Computed values

Formula & Symmetry & Method & Remark & Mixing enthalpy with respect to R-3 Hf3Nb3Si2 and R-3 Hf3Nb3Sn2 [meV atom⁻¹] \\
\hline
Hf3Nb3SnSi & R-3 & BEEF-vdW & doubtful: it includes the strain energy of another functional's geometry & 19.48 \\